Relaxed structures from a DFT study of a free-standing (100) film of 6 cation layers cut from polar orthorhombic (Pca21) HfO2; polar axis c, 1×2 cell, bare, doped with 1 Be for Hf and 1 O vacancy per 51 Å² cell

They can include metastable forms, forms that only their symmetry keeps from distorting, and reference structures, such as a clean host or a free molecule. Many lattices were held, and may come from another functional. Learned potentials proposed many of the starting structures, and made any amorphous part.

A film (1 Be, 23 Hf and 47 O atoms), relaxed in r2SCAN+rVV10:
71
Lattice="5.0147 0 0 0 10.0762 0 0 0 29.3" pbc="T T F"
O 2.461 2.442 7.002
O 2.461 7.48 7.008
O 0.011 0.096 7.192
O 0.011 5.135 7.197
Hf 1.276 3.722 7.938
Hf 1.275 8.761 7.938
Hf 3.701 1.272 8.113
Hf 3.701 6.309 8.119
O 4.775 2.824 8.812
O 4.777 7.862 8.814
O 2.389 4.985 9.048
O 2.389 10.024 9.045
O 2.365 2.482 9.587
O 2.369 7.519 9.597
O 4.746 0.383 9.909
O 4.745 5.423 9.918
Hf 3.678 3.748 10.52
Hf 3.685 8.786 10.52
Hf 1.296 1.247 10.827
Hf 1.293 6.287 10.837
O 0.285 2.969 11.429
O 0.292 8.012 11.43
O 2.648 5.009 11.814
O 2.651 10.048 11.803
O 2.662 2.499 12.151
O 2.666 7.535 12.172
O 0.301 0.473 12.577
O 0.295 5.516 12.589
Hf 1.314 3.753 13.149
Hf 1.321 8.789 13.154
Hf 3.67 1.243 13.46
Hf 3.663 6.273 13.486
O 4.674 3.007 14.042
O 4.681 8.04 14.041
O 2.31 5.015 14.494
O 2.324 10.055 14.467
O 2.312 2.504 14.747
O 2.323 7.53 14.795
O 4.678 0.479 15.196
O 4.675 5.535 15.225
Hf 3.652 3.763 15.786
Hf 3.695 8.786 15.77
Hf 1.312 1.251 16.064
Hf 1.308 6.266 16.139
O 0.295 2.996 16.65
O 0.338 8.053 16.67
O 2.668 0.002 17.059
O 2.657 5.011 17.125
O 2.656 2.486 17.391
O 2.72 7.549 17.482
O 0.299 0.491 17.818
O 0.27 5.47 17.833
Hf 1.268 3.695 18.412
Hf 1.4 8.908 18.355
Hf 3.639 1.226 18.764
Hf 3.669 6.201 18.786
O 4.615 2.936 19.327
O 5.009 7.84 19.369
O 2.251 5.006 19.649
O 2.629 9.819 19.669
O 2.075 2.424 20.096
O 4.933 0.505 20.445
O 2.666 7.403 20.357
O 4.65 5.351 20.502
Be 0.574 1.972 20.764
Hf 4.13 8.79 20.879
Hf 3.444 3.774 21.121
Hf 1.277 6.223 21.267
O 4.846 2.72 21.895
O 0.255 7.765 22.094
O 2.318 4.954 22.298

A film (1 Be, 23 Hf and 47 O atoms), relaxed in r2SCAN+rVV10:
71
Lattice="5.0147 0 0 0 10.0762 0 0 0 29.4" pbc="T T F"
O 2.637 1.632 6.986
O 2.636 6.666 6.988
O 0.162 4.345 7.22
O 0.163 9.383 7.217
Hf 1.385 2.867 7.895
Hf 1.384 7.904 7.894
Hf 3.857 0.492 8.131
Hf 3.857 5.53 8.135
O 2.624 9.126 8.745
O 2.622 4.09 8.752
O 4.951 2.034 9.058
O 4.949 7.072 9.058
O 2.426 1.678 9.598
O 2.423 6.716 9.604
O 4.757 4.698 9.972
O 4.755 9.736 9.966
Hf 3.543 3.142 10.505
Hf 3.545 8.179 10.504
Hf 1.029 0.882 10.88
Hf 1.027 5.922 10.888
O 2.263 4.391 11.401
O 2.256 9.42 11.388
O 4.987 2.441 11.83
O 4.985 7.477 11.83
O 2.502 2.005 12.214
O 2.501 7.041 12.226
O 0.201 0.057 12.671
O 0.194 5.094 12.683
Hf 1.426 3.53 13.166
Hf 1.425 8.568 13.166
Hf 3.934 1.313 13.563
Hf 3.925 6.342 13.578
O 2.716 9.822 14.039
O 2.693 4.792 14.072
O 4.999 2.857 14.532
O 4.995 7.886 14.526
O 2.472 2.408 14.857
O 2.456 7.443 14.885
O 4.768 0.464 15.333
O 4.741 5.514 15.368
Hf 3.512 3.954 15.847
Hf 3.546 8.98 15.819
Hf 1.038 1.718 16.215
Hf 1.01 6.769 16.26
O 2.27 0.164 16.701
O 2.226 5.202 16.761
O 4.986 3.256 17.181
O 4.96 8.313 17.193
O 2.511 2.819 17.538
O 2.474 7.87 17.574
O 0.234 0.898 17.986
O 0.132 5.916 18.014
Hf 1.318 4.299 18.493
Hf 1.485 9.47 18.514
Hf 3.987 2.166 18.934
Hf 3.917 7.209 18.905
O 2.823 0.585 19.409
O 2.496 5.697 19.439
O 4.774 3.836 19.761
O 0.116 8.605 19.771
O 2.304 3.112 20.248
O 2.614 8.322 20.351
O 0.15 1.294 20.601
O 4.651 6.272 20.734
Be 1.654 1.692 20.946
Hf 3.287 4.808 21.002
Hf 3.887 9.903 21.222
Hf 1.085 7.447 21.424
O 2.521 0.954 21.98
O 2.136 5.885 22.178
O 0 8.717 22.414

A film (1 Be, 23 Hf and 47 O atoms), relaxed in r2SCAN+rVV10:
71
Lattice="5.0147 0 0 0 10.0762 0 0 0 29.3" pbc="T T F"
O 2.652 2.356 7
O 2.652 7.396 7.005
O 0.194 5.026 7.156
O 0.196 10.065 7.151
Hf 1.461 3.637 7.928
Hf 1.46 8.679 7.929
Hf 3.9 1.174 8.087
Hf 3.899 6.212 8.091
O 4.992 2.7 8.823
O 4.996 7.736 8.823
O 2.596 4.893 9.012
O 2.6 9.93 9.012
O 2.577 2.388 9.597
O 2.583 7.424 9.607
O 4.977 0.24 9.839
O 4.973 5.28 9.847
Hf 3.888 3.658 10.522
Hf 3.895 8.697 10.522
Hf 1.467 1.151 10.797
Hf 1.465 6.189 10.798
O 0.443 2.802 11.462
O 0.46 7.85 11.456
O 2.797 4.926 11.758
O 2.808 9.965 11.755
O 2.863 2.43 12.167
O 2.883 7.464 12.186
O 0.38 0.237 12.477
O 0.367 5.274 12.486
Hf 1.537 3.694 13.134
Hf 1.536 8.714 13.135
Hf 3.876 1.156 13.439
Hf 3.874 6.193 13.473
O 0.212 2.556 14.142
O 0.242 7.547 14.128
O 2.358 0.083 14.404
O 2.388 5.101 14.436
O 2.69 2.601 14.771
O 2.682 7.642 14.807
O 4.731 0.223 15.134
O 4.79 5.251 15.187
Hf 1.237 1.483 15.728
Hf 1.222 6.569 15.807
Hf 3.516 3.991 16.099
Hf 3.438 9.098 16.136
O 4.88 2.524 16.846
O 4.901 7.792 16.767
O 1.776 10.02 16.934
O 2.04 5.048 17.037
O 2.407 2.448 17.425
O 2.319 7.593 17.458
O 4.477 4.84 17.831
O 4.181 0.045 17.851
Be 3.818 1.655 17.939
Hf 0.819 8.881 18.345
Hf 0.949 3.522 18.489
Hf 3.233 6.178 18.678
O 4.335 2.392 19.284
O 4.688 7.492 19.349
O 1.766 5.093 19.584
O 2.201 7.655 20.142
O 0.508 9.83 20.145
O 1.636 2.684 20.324
O 4.175 5.295 20.461
Hf 3.794 8.773 20.843
Hf 4.98 1.593 20.976
Hf 0.764 6.4 21.067
Hf 2.862 4.022 21.276
O 3.385 0.463 21.497
O 4.738 7.706 22.124
O 4.25 2.989 22.164
O 1.773 5.263 22.3

A film (1 Be, 23 Hf and 47 O atoms), relaxed in r2SCAN+rVV10:
71
Lattice="5.0147 0 0 0 10.0762 0 0 0 29.3" pbc="T T F"
O 2.41 2.468 7.008
O 2.397 7.496 7.013
O 4.965 0.108 7.172
O 4.959 5.143 7.192
Hf 1.22 3.744 7.941
Hf 1.21 8.781 7.938
Hf 3.653 1.287 8.105
Hf 3.642 6.324 8.116
O 4.738 2.825 8.827
O 4.72 7.868 8.817
O 2.329 5.008 9.05
O 2.335 10.049 9.028
O 2.324 2.507 9.596
O 2.305 7.542 9.605
O 4.706 0.372 9.878
O 4.693 5.427 9.906
Hf 3.631 3.765 10.53
Hf 3.622 8.805 10.523
Hf 1.242 1.256 10.805
Hf 1.232 6.301 10.837
O 0.215 2.955 11.453
O 0.202 7.998 11.455
O 2.578 5.019 11.807
O 2.576 10.059 11.777
O 2.603 2.508 12.178
O 2.58 7.549 12.191
O 0.217 0.46 12.515
O 0.21 5.484 12.562
Hf 1.249 3.755 13.163
Hf 1.223 8.816 13.162
Hf 3.66 1.273 13.467
Hf 3.602 6.267 13.468
O 4.642 2.987 14.104
O 4.641 7.956 14.088
O 2.333 10.075 14.426
O 2.25 5.031 14.478
O 2.257 2.525 14.798
O 2.211 7.569 14.776
O 4.807 0.326 15.076
O 4.649 5.447 15.184
Hf 3.563 8.845 15.726
Hf 3.563 3.787 15.824
Hf 1.305 1.211 16.12
Hf 1.214 6.306 16.092
O 4.917 2.58 16.775
O 4.927 7.812 16.838
O 2.932 0.261 16.962
O 2.644 5.225 17.065
O 2.355 7.839 17.416
O 2.448 2.702 17.456
O 0.532 0.167 17.796
O 0.22 5.43 17.796
Be 0.942 8.637 17.927
Hf 3.938 1.421 18.318
Hf 3.793 6.778 18.485
Hf 1.496 4.117 18.669
O 0.416 7.91 19.279
O 0.03 2.82 19.358
O 2.949 5.228 19.579
O 4.225 0.491 20.124
O 2.506 2.687 20.164
O 3.105 7.635 20.308
O 0.537 5.038 20.438
Hf 0.923 1.564 20.86
Hf 4.77 8.729 20.959
Hf 3.953 3.934 21.067
Hf 1.857 6.307 21.254
O 1.343 9.865 21.487
O 4.981 2.626 22.136
O 0.478 7.34 22.155
O 2.94 5.074 22.292

A film (1 Be, 23 Hf and 47 O atoms), relaxed in r2SCAN+rVV10:
71
Lattice="5.0147 0 0 0 10.0762 0 0 0 29.2" pbc="T T F"
O 2.408 2.51 6.998
O 2.414 7.553 6.976
O 4.972 0.162 7.174
O 4.972 5.197 7.156
Hf 1.218 3.794 7.919
Hf 1.228 8.829 7.915
Hf 3.653 1.337 8.101
Hf 3.653 6.377 8.082
O 4.729 2.887 8.801
O 4.735 7.919 8.792
O 2.341 0.015 9.024
O 2.339 5.058 9.014
O 2.318 2.55 9.595
O 2.321 7.591 9.56
O 4.703 0.443 9.892
O 4.704 5.472 9.866
Hf 3.635 3.817 10.504
Hf 3.63 8.855 10.499
Hf 1.241 1.313 10.826
Hf 1.243 6.35 10.788
O 0.218 3.017 11.432
O 0.225 8.058 11.416
O 2.59 0.035 11.786
O 2.591 5.075 11.763
O 2.608 7.608 12.124
O 2.595 2.557 12.191
O 0.234 5.547 12.516
O 0.228 0.526 12.567
Hf 1.242 3.81 13.146
Hf 1.27 8.859 13.13
Hf 3.625 6.34 13.404
Hf 3.629 1.307 13.495
O 4.657 8.065 14.041
O 4.63 3.043 14.074
O 2.279 5.095 14.406
O 2.28 0.04 14.468
O 2.26 7.609 14.722
O 2.244 2.577 14.839
O 4.642 5.54 15.106
O 4.665 0.493 15.197
Hf 3.579 3.88 15.776
Hf 3.627 8.819 15.76
Hf 1.266 6.336 16.034
Hf 1.276 1.237 16.143
O 0.229 7.971 16.745
O 0.019 2.871 16.79
O 2.336 4.941 17.007
O 2.661 0.014 17.051
O 2.758 7.518 17.37
O 2.462 2.531 17.549
O 4.94 5.538 17.64
O 0.311 0.325 17.814
Be 4.233 6.992 17.93
Hf 1.009 3.967 18.258
Hf 3.721 1.299 18.568
Hf 1.403 8.775 18.561
O 4.839 7.676 19.204
O 0.102 2.538 19.394
O 2.808 9.925 19.604
O 0.686 4.785 20.203
O 2.395 7.453 20.198
O 2.868 2.294 20.385
O 0.405 9.833 20.422
Hf 4.033 8.501 20.994
Hf 4.368 3.424 21.133
Hf 1.75 0.882 21.316
Hf 1.592 6.113 21.323
O 3.11 4.875 21.809
O 0.123 7.224 22.065
O 0.484 2.24 22.185
O 2.919 9.692 22.224

A film (1 Be, 23 Hf and 47 O atoms), relaxed in r2SCAN+rVV10:
71
Lattice="5.0147 0 0 0 10.0762 0 0 0 29.2" pbc="T T F"
O 2.467 2.365 7.004
O 2.464 7.404 7.017
O 0.012 0.013 7.19
O 0.013 5.054 7.193
Hf 1.282 3.646 7.938
Hf 1.275 8.684 7.947
Hf 3.707 1.192 8.113
Hf 3.708 6.23 8.12
O 4.789 2.737 8.816
O 4.782 7.78 8.828
O 2.397 4.908 9.042
O 2.394 9.949 9.046
O 2.377 2.406 9.59
O 2.367 7.446 9.608
O 4.757 0.292 9.903
O 4.758 5.335 9.907
Hf 3.689 3.671 10.522
Hf 3.681 8.71 10.529
Hf 1.298 1.17 10.822
Hf 1.293 6.208 10.84
O 0.291 2.883 11.437
O 0.264 7.91 11.46
O 2.647 4.934 11.797
O 2.648 9.973 11.803
O 2.676 2.427 12.157
O 2.648 7.462 12.189
O 0.292 0.376 12.556
O 0.286 5.418 12.578
Hf 1.337 3.679 13.151
Hf 1.293 8.706 13.168
Hf 3.678 1.154 13.453
Hf 3.684 6.213 13.488
O 4.727 2.884 14.065
O 4.682 7.942 14.108
O 2.339 4.947 14.469
O 2.32 9.991 14.456
O 2.335 2.434 14.765
O 2.284 7.485 14.805
O 4.686 0.36 15.156
O 4.705 5.415 15.191
Hf 3.711 3.653 15.762
Hf 3.604 8.755 15.826
Hf 1.326 1.125 16.069
Hf 1.316 6.185 16.123
O 0.337 2.832 16.756
O 0.094 7.822 16.854
O 2.687 4.923 17.034
O 2.431 9.865 17.088
O 2.898 2.397 17.432
O 2.512 7.444 17.447
O 0.072 0.436 17.667
O 0.296 5.261 17.764
Be 4.387 1.863 17.983
Hf 1.527 3.685 18.444
Hf 1.079 8.894 18.396
Hf 3.763 6.246 18.539
O 0.047 2.528 19.271
O 4.819 7.683 19.466
O 2.365 5.256 19.585
O 2.3 8.003 20.072
O 2.367 2.847 20.217
O 0.251 10.03 20.155
O 4.805 5.289 20.377
Hf 0.978 1.628 20.975
Hf 3.816 8.977 21.022
Hf 1.141 6.585 21.076
Hf 3.501 4.126 21.266
O 2.584 0.387 21.548
O 4.811 2.802 22.048
O 4.928 7.765 22.122
O 2.318 5.424 22.196

A film (1 Be, 23 Hf and 47 O atoms), relaxed in r2SCAN+rVV10:
71
Lattice="5.0147 0 0 0 10.0762 0 0 0 29.3" pbc="T T F"
O 2.453 2.469 7.047
O 2.457 7.509 7.024
O 0.003 0.124 7.225
O 0.003 5.158 7.212
Hf 1.265 3.753 7.971
Hf 1.274 8.788 7.964
Hf 3.696 6.338 8.135
Hf 3.698 1.298 8.152
O 4.777 7.884 8.84
O 4.772 2.851 8.851
O 2.383 5.017 9.069
O 2.386 10.051 9.073
O 2.361 2.512 9.642
O 2.365 7.551 9.607
O 4.745 0.41 9.945
O 4.745 5.44 9.926
Hf 3.675 8.816 10.547
Hf 3.677 3.78 10.555
Hf 1.29 6.315 10.842
Hf 1.285 1.277 10.875
O 0.267 2.989 11.477
O 0.281 8.031 11.458
O 2.637 -0.001 11.835
O 2.638 5.039 11.822
O 2.641 2.523 12.235
O 2.663 7.57 12.166
O 0.279 0.499 12.621
O 0.286 5.525 12.582
Hf 1.287 3.775 13.193
Hf 1.323 8.826 13.174
Hf 3.676 1.279 13.542
Hf 3.667 6.306 13.464
O 4.662 3.028 14.107
O 4.692 8.051 14.072
O 2.331 0.009 14.52
O 2.313 5.058 14.467
O 2.298 7.578 14.753
O 2.285 2.538 14.888
O 4.666 5.523 15.19
O 4.709 0.502 15.26
Hf 3.619 3.826 15.824
Hf 3.668 8.814 15.775
Hf 1.324 6.286 16.078
Hf 1.319 1.239 16.239
O 0.29 7.977 16.748
O 0.145 2.956 16.812
O 2.426 4.912 17.071
O 2.696 10.043 17.123
O 2.811 7.484 17.364
O 2.537 2.485 17.655
O 0.076 5.632 17.756
O 0.326 0.348 17.876
Be 4.281 7.033 17.983
Hf 1.076 3.976 18.349
Hf 1.45 8.711 18.481
Hf 3.742 1.214 18.759
O 4.766 7.886 19.228
O 0.003 2.653 19.442
O 2.494 9.993 19.684
O 2.322 7.482 20.152
O 0.621 4.868 20.278
O 4.95 0.161 20.539
O 2.773 2.353 20.492
Hf 3.863 8.637 21.037
Hf 4.253 3.545 21.185
Hf 1.537 0.996 21.366
Hf 1.488 6.229 21.367
O 3.031 5.029 21.856
O 0.034 7.408 22.062
O 0.39 2.433 22.276
O 2.603 9.692 22.258

A film (1 Be, 23 Hf and 47 O atoms), relaxed in r2SCAN+rVV10:
71
Lattice="5.0147 0 0 0 10.0762 0 0 0 29.4" pbc="T T F"
O 2.679 1.668 7.037
O 2.679 6.704 7.018
O 0.2 4.366 7.237
O 0.204 9.414 7.247
Hf 1.426 2.907 7.94
Hf 1.432 7.943 7.929
Hf 3.907 0.525 8.171
Hf 3.902 5.558 8.156
O 2.66 4.133 8.8
O 2.665 9.169 8.794
O 5.003 2.056 9.097
O 4.999 7.093 9.079
O 2.477 6.752 9.629
O 2.482 1.717 9.657
O 4.825 4.708 9.972
O 4.824 9.751 9.993
Hf 3.596 8.211 10.538
Hf 3.597 3.181 10.554
Hf 1.08 0.906 10.922
Hf 1.078 5.943 10.901
O 2.33 4.434 11.46
O 2.337 9.47 11.455
O 0.021 7.488 11.846
O 0.02 2.451 11.863
O 2.54 7.074 12.238
O 2.544 2.043 12.287
O 0.234 0.065 12.701
O 0.197 5.078 12.655
Hf 1.453 3.559 13.213
Hf 1.489 8.601 13.206
Hf 3.983 1.323 13.618
Hf 3.961 6.343 13.571
O 2.678 4.844 14.15
O 2.743 9.866 14.143
O 0.019 7.872 14.517
O 0.018 2.87 14.562
O 2.519 7.477 14.873
O 2.514 2.436 14.956
O 4.846 5.471 15.299
O 4.875 0.471 15.356
Hf 3.562 3.982 15.89
Hf 3.655 8.971 15.865
Hf 1.063 6.767 16.222
Hf 1.082 1.738 16.31
O 2.476 0.247 16.857
O 2.416 5.358 16.904
O 0.243 8.42 17.065
O 4.932 3.188 17.193
O 2.75 7.785 17.541
O 2.413 2.945 17.654
O 5.013 5.924 17.862
O 0.229 0.782 18.05
Be 3.446 6.316 18.069
Hf 1.57 9.299 18.386
Hf 1.282 4.556 18.675
Hf 3.873 2.031 18.826
O 2.815 5.663 19.367
O 2.587 0.609 19.493
O 4.971 3.417 19.768
O 1.957 8.455 20.31
O 2.422 3.308 20.414
O 0.264 5.843 20.478
O 4.715 1.044 20.696
Hf 3.664 4.79 21.145
Hf 3.286 9.862 21.277
Hf 0.955 2.369 21.467
Hf 1.078 7.194 21.536
O 4.552 8.431 21.972
O 2.542 6.019 22.233
O 2.136 0.947 22.33
O 4.814 3.64 22.382

A film (1 Be, 23 Hf and 47 O atoms), relaxed in r2SCAN+rVV10:
71
Lattice="5.0147 0 0 0 10.0762 0 0 0 29.2" pbc="T T F"
O 1.966 7.631 7.008
O 4.581 5.202 7.074
O 4.696 0.302 7.205
O 2.281 2.768 7.471
Hf 3.257 6.446 7.955
Hf 0.845 8.976 8.029
Hf 0.847 4.057 8.094
Hf 3.496 1.44 8.35
O 4.37 7.85 8.719
O 2.17 0.072 9.023
O 2.215 5.119 9.107
O 4.965 2.645 9.17
O 1.935 7.625 9.619
O 4.779 5.198 9.697
O 4.702 0.064 9.819
O 2.713 2.3 10.3
Hf 3.38 8.748 10.501
Hf 1.033 1.183 10.829
Hf 3.891 3.827 10.846
Hf 1.138 6.21 10.851
O 4.605 7.483 11.423
O 0.44 2.889 11.735
O 2.355 9.999 11.708
O 2.391 4.829 11.843
O 2.159 7.528 12.25
O 4.905 5.206 12.367
O 0.065 0.402 12.561
Hf 3.664 6.583 13.234
Hf 1.44 9.203 13.412
Hf 1.1 3.938 13.501
Be 4.335 1.021 13.857
O 4.926 7.881 14.075
O 4.628 2.612 14.154
O 2.906 0.254 14.396
O 2.597 5.228 14.404
O 2.497 7.75 14.818
O 2.179 2.787 14.856
O 0.315 0.154 15.021
O 0.137 5.117 14.984
Hf 3.794 3.723 15.726
Hf 3.928 8.852 15.771
Hf 1.531 6.299 16.011
Hf 1.553 1.313 16.108
O 0.434 7.919 16.702
O 0.289 2.836 16.794
O 2.888 0.029 17.032
O 2.834 5.056 17.009
O 2.831 7.552 17.424
O 2.761 2.527 17.477
O 0.441 0.36 17.727
O 0.424 5.446 17.682
Hf 1.424 3.813 18.405
Hf 1.49 8.802 18.4
Hf 3.911 1.258 18.682
Hf 3.883 6.283 18.663
O 4.985 7.892 19.342
O 4.999 2.848 19.403
O 2.58 5.017 19.591
O 2.589 10.063 19.59
O 2.624 2.479 20.225
O 2.597 7.527 20.164
O 0.001 5.303 20.341
O 5.004 0.284 20.373
Hf 3.916 3.795 21.128
Hf 3.904 8.839 21.098
Hf 1.467 1.229 21.277
Hf 1.465 6.266 21.25
O 0.192 7.641 22.03
O 0.206 2.613 22.074
O 2.668 5.006 22.189
O 2.655 10.009 22.192

A film (1 Be, 23 Hf and 47 O atoms), relaxed in r2SCAN+rVV10:
71
Lattice="5.0147 0 0 0 10.0762 0 0 0 29.3" pbc="T T F"
O 1.731 7.66 7.002
O 4.353 5.216 7.085
O 4.482 0.334 7.218
O 2.078 2.8 7.494
Hf 3.019 6.468 7.938
Hf 0.62 8.999 8.04
Hf 0.621 4.073 8.107
Hf 3.287 1.467 8.368
O 4.128 7.872 8.698
O 1.957 0.098 9.035
O 1.971 5.165 9.103
O 4.777 2.641 9.192
O 1.684 7.66 9.619
O 4.55 5.184 9.718
O 4.5 0.064 9.835
O 2.531 2.31 10.324
Hf 3.148 8.766 10.49
Hf 0.837 1.195 10.837
Hf 0.916 6.222 10.846
Hf 3.707 3.824 10.897
O 4.335 7.45 11.377
O 0.297 2.92 11.731
O 2.157 10.017 11.728
O 2.213 4.882 11.86
O 1.895 7.549 12.249
O 4.723 5.23 12.413
O 4.882 0.44 12.584
Hf 3.41 6.593 13.199
Hf 1.216 9.221 13.425
Hf 0.915 3.94 13.522
Be 4.122 1.055 13.863
O 4.628 7.954 13.987
O 4.366 2.653 14.068
O 2.707 0.27 14.429
O 2.456 5.216 14.436
O 2.21 7.757 14.844
O 1.931 2.785 14.91
O 0.154 0.11 15.078
O 0.028 5.03 15.073
Hf 3.595 3.686 15.723
Hf 3.709 8.819 15.747
Hf 1.449 1.246 16.147
Hf 1.414 6.23 16.078
O 4.933 7.516 16.634
O 4.884 2.471 16.695
O 2.933 0.117 17.09
O 2.901 5.155 17.059
O 2.513 2.643 17.509
O 2.524 7.684 17.479
O 0.523 0.302 17.835
O 0.516 5.347 17.806
Hf 4.068 1.593 18.442
Hf 4.054 6.622 18.399
Hf 1.78 4.119 18.77
Hf 1.788 9.13 18.774
O 0.253 7.902 19.337
O 0.285 2.861 19.368
O 3.226 0.188 19.692
O 3.234 5.235 19.674
O 2.915 2.696 20.249
O 2.891 7.737 20.244
O 0.814 0.015 20.511
O 0.817 5.061 20.501
Hf 4.428 3.8 21.17
Hf 4.415 8.839 21.161
Hf 2.046 1.246 21.382
Hf 2.044 6.288 21.383
O 0.599 2.488 22.093
O 0.585 7.519 22.08
O 3.277 5.034 22.293
O 3.274 10.069 22.298
